DFT results

HSE06 gives KSmO₂ in R3̄m a theoretical band gap of 0.00 eV.

PBEsol+DMFT predicts that Ti₃GeN₂ in P6₃/mmc (biaxial ε∥ = -2.25%, (112̄0) plane) has a theoretical band gap of 0.00 eV.

rev-vdW-DF2 gives WTiS₂Se₂ in P6̄m2 (biaxial ε∥ = +2.4%, (0001) plane) a theoretical band gap of 0.00 eV.

BEEF-vdW predicts that Ba2PtNi3 in R-3m has a theoretical band gap of 0.00 eV.

r2SCAN+D3(BJ) gives C18H10F3NO6S4 in P-1 (at 3 GPa) a theoretical band gap of 1.02 eV.

HSE06 gives In₂AlN₂As in P3m1 (biaxial ε∥ = +1%, (0001) plane) a theoretical band gap of 0.00 eV.

HSE06 gives CoPtIr₂Ge₂Si₆ in Pm a theoretical band gap of 0.00 eV.

HISS predicts that Tl₂FeFCl₃ in Immm (remark: not the ground state) has a theoretical band gap of 3.30 eV.